formula, system, functional, remark, Fermi level above the amorphous InGa₃Zn₂O₈ VBM at which charge states +3 and +1 have equal formation energy [eV]
an O vacancy with added H near the interface of amorphous Al2O3 on amorphous InGa3Zn2O8, 0.4 Å into the amorphous Al2O3 from interface 2, HSE06, one site in one model; one charge is only metastable; the passivant doesn't stay bonded at the defect; includes a wider rearrangement of the stack; this method missed its lab check, 2.89